Simulation summary

Q: What does r²SCAN give for the ZnBr2 (1 1 0) surface (I-42d, #122) (8.2 Å thick film)?
A: The calculated band gap Eg is 3.78 eV.

Task: estimate the r²SCAN result for the KAg2VO4 (1 0 0) surface (I-42m, #121) (5.8 Å thick film).
Answer: calculated band gap Eg 1.44 eV

Task: estimate the HISS result for the (11-20) surface of InAl3PAs3 (R3m) (6.1 Å film).
Answer: calculated band gap Eg 1.31 eV

Task: estimate the HSE06 result for Ca2Au2Al (C2/c, #15).
Answer: calculated band gap Eg 0.00 eV

Task: estimate the HSE06 result for the ZrNbNO3 (1 0 0) surface (P2_1, #4) (14.9 Å thick film).
Answer: calculated band gap Eg 3.85 eV

Q: What does HSE12 give for the (001) surface of NbNiB2 (Pnma) (12.2 Å film)?
A: The calculated band gap Eg is 0.00 eV.

Q: What does r²SCAN give for the MgLa2N2 (1 1 0) surface (I4/mmm, #139) (10.6 Å thick film)?
A: The calculated band gap Eg is 0.00 eV.

Task: estimate the HSEsol result for the Mg3SSe2 (1 0 0) surface (Immm, #71) (9.5 Å thick film).
Answer: calculated band gap Eg 1.85 eV

Q: What does HISS give for Pt2Ni8Ga (C2/m, #12)?
A: The calculated band gap Eg is 0.00 eV.

Q: What does HSE06 give for BeZnSiGeAs4 (I-4, #82)?
A: The calculated band gap Eg is 1.38 eV.

Task: estimate the HSE06 result for LaPd2GaGe (P4/nmm, #129).
Answer: calculated band gap Eg 0.00 eV

Task: estimate the HSE06 result for the BaMgAgGa (11-20) surface (R3m, #160) (4.7 Å thick film).
Answer: calculated band gap Eg 0.00 eV

Q: What does HSE06 give for Sc3SeS2 (Immm, #71)?
A: The calculated band gap Eg is 0.00 eV.

Task: estimate the HSE06 result for a (100) film of V3Ga2 (about 10 Å thick).
Answer: calculated band gap Eg 0.00 eV

Task: estimate the LDA result for In3Ga2As3PSb (Cm, #8).
Answer: calculated band gap Eg 0.00 eV

Task: estimate the HSE06 result for Ta2WMo5 (Fmmm, #69).
Answer: calculated band gap Eg 0.00 eV

Task: estimate the MS-B86bl result for K4InBr5 (I4/m, #87).
Answer: calculated band gap Eg 3.31 eV

Task: estimate the evGW0@PBEsol result for K2SnSeTe (P2_1/m, #11).
Answer: calculated band gap Eg 1.80 eV

Task: estimate the LDA result for a sheet of MnPt2Se6 (C2/m, #12) (2L).
Answer: calculated band gap Eg 0.15 eV

Task: estimate the r²SCAN result for Mg5In6Al (Immm, #71).
Answer: calculated band gap Eg 0.00 eV

Task: estimate the r²SCAN result for Ag2Sn2SiGeSe8 (C2, #5).
Answer: calculated band gap Eg 0.00 eV

Task: estimate the HSE06 result for the Cu2ZnSiS3Se (0 1 0) surface (Cm, #8) (14.8 Å thick film).
Answer: calculated band gap Eg 2.64 eV

Task: estimate the PBEsol result for the BeCN2 (1 0 0) surface (I-4m2, #119) (5.9 Å thick film).
Answer: calculated band gap Eg 3.98 eV

Task: estimate the HISS result for the Sc4CNO2 (1 0 0) surface (I4/mmm, #139) (11.2 Å thick film).
Answer: calculated band gap Eg 0.00 eV

Q: What does r²SCAN give for TaMoW2B2 (Cmmm)?
A: The calculated band gap Eg is 0.00 eV.

Task: estimate the r²SCAN result for La2Au2CuPt3 (Cm, #8).
Answer: calculated band gap Eg 0.00 eV

Task: estimate the HSEsol result for Ge5Si (P-62m, #189).
Answer: calculated band gap Eg 0.57 eV

Q: What does HSE06 give for the (110) surface of Mg5PdCu4 (P4/mmm) (8.8 Å film)?
A: The calculated band gap Eg is 0.00 eV.

Task: estimate the r²SCAN result for the Pd4BiAs3 (0 1 0) surface (Imm2, #44) (18.0 Å thick film).
Answer: calculated band gap Eg 0.00 eV

Q: What does HSE06 give for Nb2Sn3Pb (Fdd2, #43)?
A: The calculated band gap Eg is 0.00 eV.

Q: What does r²SCAN give for the MgLaPt (1 0 0) surface (P4/nmm, #129) (6.3 Å thick film)?
A: The calculated band gap Eg is 0.00 eV.

Task: estimate the r²SCAN+D3(BJ) result for Y4CS3 (I4/mmm, #139).
Answer: calculated band gap Eg 0.00 eV